rev-vdW-DF2 run on Ta3Mn2Ag in P4/mmm, on the lattice of Hf3Mn2Ag finished: DOS within ~0.2 eV of E_F = 0.848 states/eV per atom
DFT-r2SCAN run on Hf3ZrSb2As2 in P-3m1, +3% biaxial strain in the (10-10) plane finished: strain energy per atom = 22.56 meV atom⁻¹, mean in-plane stress σ_∥ (positive = tensile) = 5.554 GPa
r²SCAN+D3(BJ)-ATM run on Hf3NbO8 in Cmmm, +2% uniaxial strain along [001] (remark: doubtful: a missing or small moment may come from starting with too little spin, or none) finished: DOS within ~0.4 eV of E_F = 0.407 states/eV per atom
DFT-r2SCAN run on InGa3Sb3As in R3m finished: ΔE_f = -0.27 eV per atom
EAM (force field) run on L1₁-ordered PtCu, +1.6% biaxial strain in the (10-10) plane finished: strain energy per atom = 4.348 meV atom⁻¹, mean in-plane stress σ_∥ (positive = tensile) = 3.385 GPa
vdW-DF2 run on ScIr2Co in P4/mmm finished: volume = 15.6 A^3/atom
PET-OMat-S (machine-learned potential) run on YSc4Ir5 in P4/mmm, +1.6% biaxial strain in the (001) plane finished: strain energy per atom = 5.134 meV atom⁻¹, mean in-plane stress σ_∥ (positive = tensile) = 2.783 GPa
PET-OMAD-S (machine-learned potential) run on ZrTe2 in P-3m1 finished: volume = 28.6 A^3/atom
DFT-PBEsol run on ZnCdTe2 in P-4m2, +1.5% uniaxial strain along [110] finished: conduction-band effective mass = 0.07 mₑ
DFT-PBEsol run on RuPt3Al4 in P4/mmm finished: bulk modulus = 210 GPa
DFT-PBEsol run on Zr2V4TaMoGe4 in I4mm finished: ρ = 8.549 g/cm^3, nearest-neighbor distance averaged over all atoms = 2.585 angstrom, lattice parameter a = 5.097 angstrom, unit-cell edge length c = 14.26 angstrom, average of the 8 shortest interatomic distances from the V site = 2.552 angstrom
DFT-PBEsol run on IrRh7 in Fm-3m finished: volume = 13.6 A^3/atom